At the r2SCAN level, the (110) surface of MoRh3Zn2 (space group P4/mmm) (8.0 Å film) shows a mean nearest-neighbor separation of 2.568 Å, a geometric slab thickness excluding atomic radii of 6.342 Å and a separation of the closest pair of atoms of 2.532 Å.
According to r2SCAN, the (001) surface of Pt2GaSi (space group P21/m) (18.7 Å film) has a mean nearest-neighbor separation of 2.440 Å, a geometric slab thickness excluding atomic radii of 17.52 Å and a separation of the closest pair of atoms of 2.383 Å.